formula	case	theory	remark	result
dimethylaluminium chloride adsorbed on Si(100)-(2×1) terminated by one F on each dimer atom	intact molecule, surface coverage 0.85 nm^-2	ωB97M-V//r²SCAN+rVV10	not checked against measurements; at best metastable, as a reacted form is lower in r2SCAN+rVV10	E(adsorbate/surface) − E(surface) − ½E([AlMe2Cl]2) -0.32 eV
clean GaN(0001)-2×2 with Ga adatoms	reaction GaH(g) → GaH* (adsorption of a growth species), 1.05 nm² cell	r²SCAN+rVV10	not checked against measurements	adsorption energy E_ads (negative if bound) -2.95 eV
AlCl3 adsorbed on Ge(100)-(2×1) with one OH and one H per dimer, all OH on the same side of the row	intact molecule, surface coverage 0.78 nm^-2	HSE06-D3//r²SCAN+rVV10	not checked against measurements	E(adsorbate/surface) − E(surface) − ½E(Al2Cl6) -1.71 eV
single HCl molecule on a pristine freestanding hexagonal SiO2 bilayer	-	RPBE-D3(0) on r²SCAN+rVV10 geometries	r2SCAN+rVV10 missed its lab check on the few such cases measured	E_ads (physisorption, negative = bound) -0.205 eV; intrapore well energy relative to the isolated guest 0.18 eV
AlMe2Cl on clean GaAs(110)	intact molecule, surface coverage 0.74 nm^-2	r²SCAN+rVV10	this method missed its lab check	E(adsorbate/surface) − E(surface) − ½E([AlMe2Cl]2) -0.88 eV
AlCl3 on AlN(0001) where there are three F to every four outermost Al atoms	intact molecule, surface coverage 1.00 nm^-2	ωB97M-V//r²SCAN+rVV10	not checked against measurements; partly dissociated, with a bond stretched by over 18%; the slab has an unscreened polarization field; at best metastable, as a reacted form is lower in r2SCAN+rVV10; a bond of the surface opens	E(adsorbate/surface) − E(surface) − ½E(Al2Cl6) -2.97 eV
AlCl3 adsorbed at the bare (101) facet of anatase-phase TiO2	intact molecule, surface coverage 0.86 nm^-2	ωB97M-V//r²SCAN+rVV10	not checked against measurements	E(adsorbate/surface) − E(surface) − ½E(Al2Cl6) -2.05 eV
single HCl molecule on suspended graphene with a one-ring hexavacancy whose 6 edge carbons are substituted by oxygen	-	HSE06-D3(BJ) on r²SCAN+rVV10 geometries	r2SCAN+rVV10 missed its lab check on the few such cases measured	E_ads (physisorption, negative = bound) -0.276 eV
AlMe3 adsorbed on bare bixbyite In2O3(111)	intact molecule, surface coverage 0.56 nm^-2	r²SCAN+rVV10	not checked against measurements; at best metastable, as a reacted form is lower in r2SCAN+rVV10	adsorption energy with respect to half a free trimethylaluminum dimer -1.89 eV
BH3 adsorbed on bare monoclinic HfO2(-111)	coverage 0.76 per nm², intact	ωB97M-V//r²SCAN+rVV10	not checked against measurements	E(adsorbate/surface) − E(surface) − ½E(B2H6) -1.28 eV